Calculated properties

Task: estimate the RPBE on rescaled r²SCAN geometries result for an unsupported (111) film with a thickness of 0.78 nm, made of RuAl (space group Pm-3m) (9 atomic layers thick, Al-terminated top and bottom, top side covered with 6.5 ordered F adatoms per nm²) (remark: not checked against measurements).
Answer: adsorption energy per F atom relative to ½ F₂ (negative = bound, no ZPE) -3.85 eV

Task: estimate the PBEsol on rescaled r²SCAN geometries result for an unsupported (111) film with a thickness of 0.61 nm, made of CoSi₂ (space group Fm-3m) (6 atomic layers thick, terminated on each side by Si 0.77 Å above the next Co plane before relaxation, ordered top-side F adsorption at 8.2×10¹⁴ atoms/cm²) (remark: not checked against measurements).
Answer: adsorption energy per F atom relative to ½ F₂ (negative = bound, no ZPE) -3.64 eV

Task: estimate the r2SCAN result for an unsupported (111) film with a thickness of 0.74 nm, made of NiAl (space group Pm-3m) (9 atomic layers thick, Al-terminated top and bottom, top side covered with 7.1 ordered F adatoms per nm²) (remark: not checked against measurements).
Answer: adsorption energy per F atom relative to ½ F₂ (negative = bound, no ZPE) -4.55 eV